compound, space group, functional, remark, result
orthorhombic perovskite ScCrO3, -, r2SCAN, not the ground state, magnetic moment per atom 0.60 μB/atom
Ca3PClBr2, P4/mmm, r²SCAN-L, -, mean atomic volume 27.5 A^3/atom